Computed values

[r2SCAN+rVV10] K4Pt (P4/mcc): ρ_calc = 2.39 g/cm^3, crystal binding energy relative to isolated atoms = 1.89 eV per atom, Fermi-level density of states = 0.49 per eV per atom
[DFT (r2SCAN)] tetragonal ScTiN2 (P4/mmm): ρ_calc = 4.86 g/cm^3, energy above the convex hull of competing phases = 38 meV atom⁻¹, crystal binding energy relative to isolated atoms = 6.59 eV per atom, Fermi-level density of states = 0.28 per eV per atom
[DFT (r2SCAN)] rhombohedral Mg2Mo3O8 (R3m): ρ_calc = 5.23 g/cm^3, energy above the convex hull of competing phases = 94 meV atom⁻¹, crystal binding energy relative to isolated atoms = 5.65 eV per atom
[DFT (r2SCAN)] orthorhombic MgHfTiZnAl4 (Pmm2): ρ_calc = 5.33 g/cm^3, crystal binding energy relative to isolated atoms = 3.93 eV per atom, Fermi-level density of states = 0.285 per eV per atom